{"compound": "calcium palladium antimonide (CaPd₂Sb)", "space_group": "Pnma", "method": "HSE06", "theoretical band gap [eV]": 0.00}